Simulation summary

InSeI in P3m1, cell parameters taken from InSeBr by rev-vdW-DF2 => hole mass (harmonic mean over directions) 0.534 m_e
CrBaO4 in I41/a by B1WC => calculated band gap 4.06 eV; vs lab value: CrBaO4 (Pnma): band gap = 2.6 eV